Calculated properties

- Ti2Er2O5S2 (I4/mmm): r2SCAN quadrupole coupling size (S) 1.06 MHz, highest NQR line (S) 0.530 MHz
- NiAg2Ba2O2Se2 (I4/mmm): r2SCAN quadrupole coupling size (O) 5.85 MHz, highest NQR line (O) 1.73 MHz, field gradient Vzz (Se) 15.7 ×10²¹ V/m², field gradient's asymmetry (Se) 0.00